First-principles data

When Mo replacing C in 4H-CSi (4H, C(h) site, q = +2, Mo off-site in an interstitial-vacancy-like geometry, no phonon-carrier scattering, n$_{def}$ = 1e20 cm⁻³, isotropic average) is calculated with HSE06 (partly with r2SCAN force constants) + T-matrix and Boltzmann transport (remark: the same calculation in r2SCAN missed its lab check on dopants that give free carriers; the defect's scattering is probably a little low; from a small supercell, whose images affect the defect strongly), the 200 K lattice thermal conductivity is 191 W/(m·K), the 400 K lattice thermal conductivity is 99.2 W/(m·K) and the 600 K lattice thermal conductivity is 73.3 W/(m·K).
When Cd on C's site in C (Fd-3m) (charge +1, 3 unpaired electrons, no free-carrier scattering, 1e20 defects/cm³) is calculated with PBEsol (partly with r2SCAN force constants) + T-matrix and Boltzmann transport (remark: the same calculation in r2SCAN missed its lab check on dopants that give free carriers; leaves out scattering by the defect's spin or reorientation; from a small supercell, whose images affect the defect strongly), the 200 K lattice thermal conductivity is 647 W/(m·K), the 400 K lattice thermal conductivity is 453 W/(m·K) and the 600 K lattice thermal conductivity is 399 W/(m·K).
We ran PBEsol (partly with r2SCAN force constants) + T-matrix and Boltzmann transport on Sb replacing B in zinc-blende AsB (+2 charge state, 1 × 10²⁰ defects per cm³, excluding phonon scattering by free carriers) (remark: the same calculation in r2SCAN missed its lab check on dopants that give free carriers; from a small supercell, whose images affect the defect strongly) and found that its 200 K lattice thermal conductivity is 182 W/(m·K), its 400 K lattice thermal conductivity is 124 W/(m·K) and its 600 K lattice thermal conductivity is 98.5 W/(m·K).
We ran HSE06 (partly with r2SCAN force constants) + T-matrix and Boltzmann transport on Zn on Ge's site in zinc-blende GeSi (F-43m) (ordered model, charge -2, no free-carrier scattering, 1e20 defects/cm³) (remark: the same calculation in r2SCAN missed its lab check on dopants that give free carriers; the real, disordered material conducts heat much less well) and found that its 200 K lattice thermal conductivity is 124 W/(m·K), its 400 K lattice thermal conductivity is 67.6 W/(m·K) and its 600 K lattice thermal conductivity is 47.8 W/(m·K).